In2AsP [P-4m2]
functional: HSE06 with spin-orbit coupling
theoretical band gap: 0.80 eV

TiCrC2 [P63/mmc]
functional: r2SCAN
density: 5.65 g/cc
energy relative to competing phases: 60 meV per atom
atomization energy per atom: 6.27 eV/atom
N(EF): 0.08 per eV per atom